First-principles data

compound; symmetry; functional; remark; result
NaIF2; P63/mmc; LDA; without LO-TO splitting; highest-frequency Γ mode without LO–TO splitting 482 cm^-1
HfNb3Ru2Zn2; I4mm; r2SCAN; -; "calculated density 10.05 g/cm3; avg. NN distance rNN 2.740 angstrom; a-axis length 4.303 angstrom; cell parameter along the c axis 14.11 angstrom; average distance between Hf and its 8 nearest neighbours 2.812 angstrom; average distance between Nb and its 8 nearest neighbours 2.773 angstrom"